Q: What does DFT (r2SCAN) give for cubic Sr2RuNbO6 (Fm-3m)?
A: The calculated E_gap is 0.0 eV.

Q: What does DFT-PBEsol give for tetragonal NbRu2Al (P4/mmm)?
A: The near-Fermi-level density of states (DOS, window half-width ≈ 0.4 eV) is 0.222 states/eV per atom.

Q: What does DFT-PBEsol give for orthorhombic Zr2SnPt (Amm2) (3/3 superlattice)?
A: The formation energy from the elements is -0.8 eV per atom.

Q: What does PET-OMat-S (machine-learned potential) give for monoclinic La2Ni4InPb (P2/m) (2/2 superlattice)?
A: The compression modulus is 73 GPa.

Task: estimate the DFT (r2SCAN) result for trigonal HfZrCu2Ga2 (P-3m1) (1/1 superlattice).
Answer: near-Fermi-level density of states (DOS, window half-width ≈ 0.4 eV) 0.600 states/eV per atom

Task: estimate the rSCAN result for orthorhombic ZrTiS2 (Pmma) (1/1 superlattice).
Answer: near-Fermi-level density of states (DOS, window half-width ≈ 0.4 eV) 0.512 states/eV per atom

Q: What does PET-MAD-S 1.6+D3(BJ) (machine-learned potential) give for Sr4CuAuBi2 (P4/mmm) (1 + 1 superlattice)?
A: The V/N is 31 Å^3/atom.

Q: What does DFT-PBEsol give for trigonal Pt2Ag (P-3m1)?
A: The V/N is 15 Å^3/atom.

Q: What does DFT (r2SCAN) give for VMoNi4 (Pmmm) (1 + 1 superlattice)?
A: The compression modulus is 244 GPa.

Task: estimate the DFT (r2SCAN) result for tetragonal Co2HfSiGe (I4mm) (3/3 superlattice).
Answer: near-Fermi-level density of states (DOS, window half-width ≈ 0.4 eV) 0.535 states/eV per atom

Q: What does DFT-PBEsol give for Zn2HfSnO6 (R3) (1 + 1 superlattice) (remark: doubtful)?
A: The mh* (harmonic average over directions) is 3.578 m_e.

Task: estimate the DFT (r2SCAN) result for SrNiRuSi2 (I-4m2).
Answer: formation energy from the elements -0.7 eV per atom

Task: estimate the DFT (r2SCAN) result for orthorhombic TaMoRhCu5 (Amm2) (1/1 superlattice).
Answer: ρ_calc 10.99 g/cc, mean nearest-neighbor separation 2.569 Å, cell length a 4.228 Å, cell length b 5.502 Å, lattice constant c 9.064 Å and mean nearest-neighbour (NN) distance of molybdenum for a coordination number of 12 2.652 Å

Q: What does PET-OMat-S (machine-learned potential) give for tetragonal MnPd4Cu3 (P4/mmm)?
A: The GH is 41.34 GPa, the isotropic Young's modulus in the Voigt–Reuss–Hill (VRH) scheme is 113.1 GPa, the stiffness matrix element C11 is 235.1 GPa, the stiffness matrix element C12 is 57.21 GPa, the stiffness matrix element C13 is 137.7 GPa and the stiffness matrix element C33 is 155.0 GPa.

Task: estimate the HSEsol result for trigonal PdTeSe (P-3m1) (4/4 superlattice).
Answer: calculated E_gap 0.0 eV

Q: What does PBEsol+DMFT give for CuNi (P-3m1) (2 + 2 superlattice)?
A: The largest lasting magnetic moment of any d shell in the paramagnetic regime is 0.283 μ_B, the largest instantaneous d-shell magnetic moment is 1.018 μ_B and the ratio of the quasiparticle effective mass to the band mass is 2.113.